Simulation summary

Formula & Symmetry & Case & Functional & Density of states within about 0.4 eV of the Fermi energy [states/eV per atom] \\
\hline
A15 SnNb$_{3}$ & Pm$\bar{3}$n & substitutional gold on the niobium site, 1 in 24 & PBEsol & 0.934 \\